Computed values

| Crystal | Space group | System | Functional | Remark | Result | expt. |
|---|---|---|---|---|---|---|
| rhombohedral Mn₃CrSe₆ | R-3, #148 | - | r²SCAN | - | ΔE_f -0.78 eV/atom | - |
| tetragonal Zn₅Al₂S₈ | I-4m2, #119 | - | the Bethe-Salpeter equation for an X-ray absorption spectrum (on r2SCAN's bands) | at one of S's 2 sites | X-ray absorption cross section at the first maximum of the sulfur K edge from the Bethe–Salpeter equation 0.34 Mb | - |
| tetragonal SrZnSe₂ | P-4m2, #115 | - | HSE06 | - | calculated electronic band gap 2.08 eV | - |
| cubic HfNi₅ | F-43m, #216 | - | r²SCAN | - | hyperbolic bandwidth 0.00 eV; chroma 8; perceptual lightness L* 83; a* (redness/greenness) 0.00; b* 8; lowest plasma energy E_p over electric-field directions 2.86 eV | - |
| rhombohedral AuScS₂ | R-3m, #166 | - | r2SCAN, harmonic | - | softest optical mode frequency at the Γ point (r2SCAN, negative for an unstable mode) 77 1/cm; highest zone-centre mode frequency from r²SCAN, neglecting LO–TO splitting 416 1/cm; lowest wavenumber of the cell-doubling phonons calculated with r2SCAN (negative if imaginary) 20 1/cm; softest unstable phonon frequency calculated with the r2SCAN functional (negative, or 0 if there is none) 0 1/cm; maximum phonon frequency (r2SCAN) 429 1/cm; first moment of the normalized r2SCAN phonon density of states 202 1/cm | - |
| tetragonal Li₂HgSnTe₄ | I-42m, #121 | - | strained cells' levels (r2SCAN, without spin-orbit coupling) | - | deformation potential Ξ of the conduction band 2.4 eV | - |
| tetragonal strontium stannate | - | - | HSE06, with a core hole | - | HSE06 range of O 1s core-level binding energies over all sites 0.05 eV | - |
| orthorhombic Mg₂Co₅B₄ | Fmmm, #69 | - | r2SCAN, at 300 K with vibrations | - | equilibrium volume at 300 K (r2SCAN + phonons) 10.27 Å^3/atom | - |
| zinc-blende thallium phosphide | - | (211) face | r²SCAN | - | surface energy 0.48 J m⁻² | - |
| rhombohedral LaBi₃Te₆ | R3m, #160 | - | r2SCAN+rVV10 | - | calculated density 7.04 g cm⁻³; formation energy ΔE_cp relative to the most competing phases 50 meV per atom; crystal binding energy relative to isolated atoms 3.29 eV/atom | - |
| PbZr2O6 | P-31m | - | B3LYP | - | optical permittivity ε_opt 5.13; lowest optical phonon frequency at Γ 73 1/cm; maximum phonon frequency ω_max at Γ (with NAC) 662 1/cm | - |
| monoclinic aluminium niobate | C2/m, #12 | - | r2SCANh | - | calculated minimum direct band gap 5.19 eV; bandgap calculated with spin–orbit coupling (SOC) 4.95 eV; calculated density 4.36 g cm⁻³; formation energy ΔE_cp relative to the most competing phases -28 meV per atom | - |
| trigonal silver aluminum disulfide | P3m1, #156 | - | r2SCAN+rVV10 | - | calculated density 4.56 g cm⁻³; formation energy ΔE_cp relative to the most competing phases 53 meV per atom; crystal binding energy relative to isolated atoms 4.11 eV/atom | AgAlS2 (chalcopyrite, I-42d): density 3.94 g/cm³ |
| monoclinic Ca₂FeNbO₆ | P2₁/c, #14 | - | Boltzmann equation in the hybrid HSE06 | - | κ_C/(κ_P + κ_C) at 300 K (phonon BTE, HSE06) 16.71 %; average fractional linewidth Γ/ω at T = 300 K from the HSE06 phonon BTE 2.76 % | - |
| monoclinic Ti₃W | P2₁/m, #11 | (20-3) face | r²SCAN | - | surface energy 2.08 J m⁻² | - |
| Bi3SbSe6 | P21/m | - | r2SCAN+rVV10 | - | cell volume per atom 28.2 Å^3/atom | - |